reaction TiCpCl3* → TiCl3* + (Cp)* on Al-terminated γ-TiAl(110) precovered with 7.3 CH3 per nm², 1.37 nm² surface supercell by harmonic transition-state theory on rev-vdW-DF2 (remark: this method missed its lab check on clean surfaces' barriers; the surface itself rearranges; the layer rearranges into a lower form than its reference; the saddle has no imaginary mode on a rigid slab; the program warned about an electronic state; counts from the reactant's rearranged layer; a lower path may have been missed; DFT didn't follow the whole path; may be too fast, as any rise to the separated fragments isn't counted) => base-10 logarithm of the forward reaction rate constant in s⁻¹ at 200 °C -3.6, base-10 logarithm of the forward reaction rate constant in s⁻¹ at 300 °C -0.6, base-10 logarithm of the forward reaction rate constant in s⁻¹ at 400 °C 1.6